Q: What does rev-vdW-DF2 on r2SCAN+rVV10 geometries give for one HCl molecule in a-BN with sp² hybridization (remark: not checked against measurements; the glass is a bond-switching model; for the intact gas, which may also react with the glass)?
A: The energy of solution at the energetically preferred site (w.r.t. the free gas, negative means bound, median of 5 model cells) is -0.39 eV.

Q: What does B3LYP-D4/C-PCM give for the second intermediate formed during Si–N scission of Si(NH2)(OH)2-NHSiH3 (Si3N4 cluster model) by aqueous H3PO4 (3 further explicit waters, etchant at 1 mol/L, associative path; at this point: adduct)?
A: The Si(central)–N(leaving) bond length is 1.954 angstrom.

Task: estimate the ωB97M-V//ωB97X-D3(BJ) result for the electron-impact fragmentation of GeF4(OH2) gas into the cation GeF3(OH2)⁺ and the atomic anion F⁻ (remark: not checked against measurements).
Answer: Eth (thermochemical, 0 K) 9.56 eV

Q: What does transition-state theory on HSE06-D3(BJ)//r2SCAN+rVV10 give for the reaction SiMe3(NMe2) → SiMe3* + NMe2* (SiMe3(NMe2) = (dimethylamino)trimethylsilane) on unpassivated a-Al2O3 slab without adsorbates (1.11 nm² slab cell, gas phase at 10 Pa) (remark: r2SCAN+rVV10 missed its lab check on sticking probabilities; one patch of a glass that a learned potential made)?
A: The Arrhenius activation energy for reaction from the adsorbed state (250 °C) is 0.33 eV, the log10 k_fwd (k_fwd in s⁻¹, adsorbed reactant) at 250 °C is 9.0, the log10 kr (reverse reaction, kr in s⁻¹) at 250 °C is 4.4 and the log10(r_fwd / s⁻¹) per site at 250 °C, reverse reaction neglected is 4.3.

Q: What does r2SCAN with a full core hole give for an O atom (neighbours Ga at 1.79 Å (which has 4 O), In at 2.05 Å (5 O), Zn at 2.09 Å (5 O)) in InGaZnO4 in the amorphous phase (defect-free, melt-quenched sample 1, broadened by 1 eV, energy scale aligned to the experimental peak of ZnO) (remark: such values missed their lab check; a learned potential made the glass)?
A: The O K-edge onset energy (σ = 0.25 Mb) is 531.51 eV, the centre of gravity of the oxygen K-edge X-ray absorption spectrum over 528–548 eV is 538.66 eV, the O K-edge XAS peak position (1st of 3 peaks) is 533.9 eV, the energy of the 2nd of 3 peaks in the O K-edge XANES is 541.0 eV and the hν at O K-edge XAS peak 3 of 3 is 545.8 eV.

Task: estimate the HSE06 result for a Si atom (bonded to 3 Si at 2.32 to 2.38 Å; 0.0 Å from the defect's centre; 0.7 Å into the Si from the Si/SiO2 interface at the channel's upper face) at a Si dangling bond (backed by three Si) (charge 0; spin moment 1 μB; 0.7 Å into the Si from the Si/SiO2 interface at the channel's upper face) in a stack of La-doped HfO2/SiO2/Si(001) (remark: one small model of the interface).
Answer: q_Si (IAO, ground state) -0.04 e

Task: estimate the ωB97X-D3(BJ) result for gaseous BMe2(OCH2CF3)⁺ (doublet, cation of: dimethyl(2,2,2-trifluoroethoxy)borane).
Answer: net Hirshfeld charge on the B atom 0.33 e, min. Hirshfeld charge per Me ligand 0.22 e, highest Hirshfeld charge on any one methyl ligand 0.28 e, Hirshfeld charge on the 2,2,2-trifluoroethoxo ligand 0.17 e, Hirshfeld spin population ρ_spin(B) 0.16 and lowest Hirshfeld ligand spin population ρs(CH3) 0.26

Q: What does r2SCAN give for N on O's site next to interstitial H in HfSiO4 [I41/amd] (charge 0)?
A: The Si Bader charge (one atom, 3.0 Å from the defect center) is 3.18 e, the O Bader charge (one atom, 3.1 Å from the defect center) is -1.48 e, the O Bader charge (one atom, 3.2 Å from the defect center) is -1.48 e, the O Bader charge (one atom, 3.4 Å from the defect center) is -1.48 e and the Hf Bader charge (one atom, 4.7 Å from the defect center) is 2.73 e.